Fe₆InPb₅ [Imm2]; r2SCAN; average nearest-neighbor distance around Pb (CN = 6): 2.793 angstrom